Simulation summary

LDA run on ordered Sn0.2Ge0.8 (space group Cm, monoclinic), Bi_Sn (site 1 of 2), on 1 of 6 sublattice sites (remark: doubtful: it includes the strain energy of another functional's geometry) finished: substitution energy = 0.92 eV
PET-MAD-S 1.6 (machine-learned potential) run on NbRh2Pd (space group P4/mmm, tetragonal), Au_Pd, on 1 of 8 sublattice sites finished: substitution energy = 0.52 eV